Computed values

Crystal	Symmetry	System	Method	Remark	Result
slab of orthorhombic Hf<sub>0.5</sub>Zr<sub>0.5</sub>O<sub>2</sub> between the (001) faces of two tungsten electrodes	-	O atom (bonded to 2 Zr at 2.02 to 2.15 Å and 1 Hf at 2.29 Å; 2.1 Å from the defect's centre; 4.0 Å into the orthorhombic Hf0.5Zr0.5O2 from the electrode's outer plane that the polarization points towards) at an O vacancy (2.0 Å into the orthorhombic Hf0.5Zr0.5O2 from the electrode's outer plane that the polarization points towards) in a stack	LAK ΔSCF on r²SCAN geometries	atoms' shifts narrowly missed their lab check; one small model of the interface; the shift's zero is unsure by a few tenths of an eV	ΔE<sub>B</sub>(O 1s) relative to the mean defect-free o-Hf<sub>0.5</sub>Zr<sub>0.5</sub>O<sub>2</sub> line at 3–5.5 Å from the metal -0.44 eV
a-InGaZnO (In:Ga:Zn = 1:1:2)	-	Zn atom (neighbours O at 1.94, 1.94 and 2.03 Å; H at 1.76 Å; nearest metal In at 3.08 Å; 1.76 Å from the defect) at an O vacancy holding two H (charge +2; as one H on metal and a hydroxyl; the missing O was bonded to 2 In and 2 Zn; nearest metals Zn at 1.9 Å, In at 2.2 Å, In at 2.5 Å, Zn at 2.6 Å and Ga at 3.3 Å)	HSE06 ΔSCF on r²SCAN geometries	not checked against measurements; a learned potential made the glass; without the cell's charged background, about 0.2 eV higher per unit of positive charge	Zn 2p XPS binding energy shift vs. the mean over Zn atoms in the defect-free film 0.41 eV
hydroxylated rutile SnO<sub>2</sub>(110) with 4.7 terminal OH and 4.7 μ-OH per nm²	-	reaction O-H* + O-SnMe(NMe2)2* → (O)2SnMe(NMe2)* + HNMe2 (later ligand exchange; following O-H* + SnMe(NMe2)3 → O-SnMe(NMe2)2* + HNMe2; the grafted Sn is bonded to one O and one OH of the surface), 1.29 nm² cell	RPBE//r²SCAN+rVV10	not checked against measurements; other bonds change too; sensitive to the slab's thickness	reaction energy to the separated products -0.16 eV; ΔE<sub>rxn</sub> (adsorbed products, before desorption) -0.21 eV; energy required to desorb the gaseous product 0.06 eV
rutile germanium(IV) oxide	P4<sub>2</sub>/mnm	iron substituting for germanium (Fe<sub>Ge</sub>), charge +1, spin 3/2, about D2h symmetry, nucleus: Fe with 6 O at 1.84 to 1.88 Å, part of the defect and with the most spin	r²SCAN on HSE06 geometries	transition-metal guests' couplings missed their lab check; the orbital term is left out, and may be large	A<sub>iso</sub>(⁵⁷Fe) -11.8 MHz; anisotropic ⁵⁷Fe hyperfine coupling constant b (A∥ = a + 2b) 0.90 MHz
a-InGaZnO (In:Ga:Zn = 2:3:1)	-	Zn atom (bonded to 3 O and 1 H; to 4 O without the defect; 1.69 Å from the defect) at interstitial H (charge -1; as H on metal; nearest metals Ga at 1.7 Å, Zn at 1.7 Å, Ga at 2.5 Å, In at 3.5 Å and In at 3.6 Å)	r²SCAN	not checked against measurements; a learned potential made the glass; usually not the lowest form at this charge; includes a lasting rearrangement of the glass; without the cell's charged background, about 0.2 eV higher per unit of positive charge; with the core hole its sign may differ	initial-state Zn 1s core-level binding energy shift relative to the Zn average in the defect-free film 0.71 eV; defect-induced initial-state shift in the Zn 1s binding energy of the same atom 0.54 eV
Si-O bond cleavage in Si(C(CH<sub>3</sub>)<sub>3</sub>)(OH)<sub>2</sub>-OSiH<sub>3</sub> by H<sub>3</sub>PO<sub>4</sub> in aqueous solution (low-k film or silane monolayer cluster model)	-	3 further explicit waters, etchant at 1 mol/L, associative path	ωB97M-V/SMD//B3LYP-D4	this method missed its lab check	E<sub>elec</sub>(RC) rel. to isolated reactants -49.1 kJ mol⁻¹; TS1 electronic energy relative to infinitely separated reactants (Si-O bond forming, H transferring) 13.7 kJ mol⁻¹; electronic energy of INT1 (adduct) relative to the isolated reactants -9.2 kJ mol⁻¹; electronic energy of the second transition state (hydrogen transfer) with respect to the isolated reactants 22.4 kJ mol⁻¹; electronic energy of the addition intermediate Int2 relative to the separated-reactant asymptote 22.0 kJ mol⁻¹; relative electronic energy of TS3 (H transfer, separated reactants set to zero) 24.8 kJ mol⁻¹
amorphous In-Ga-Zn oxide (In:Ga:Zn = 3:1:2)	-	In atom (bonded to 6 O; 3.59 Å from the defect) at interstitial H (charge -1; as H on metal; nearest metals In at 1.8 Å, Zn at 2.0 Å, Ga at 2.7 Å, In at 2.8 Å and Zn at 2.9 Å)	LAK on r²SCAN geometries	such values missed their lab check, which had only other elements; a learned potential made the glass; usually not the lowest form at this charge; includes a lasting rearrangement of the glass	indium-115 quadrupolar coupling C_Q 156 MHz
elemental silicon	-	pair made of the chromium interstitial and substitutional zinc (Cr<sub>i</sub>–Zn<sub>Si</sub>), charge 0, spin 2, about Cs symmetry, nucleus: Si with 4 Si at 2.33 to 2.41 Å and 1 Cr at 2.55 Å, 2.55 Å from the atom with the most spin	r²SCAN on HSE06 geometries	-	site spin magnetisation (Voronoi-cell integration) 0.064 electrons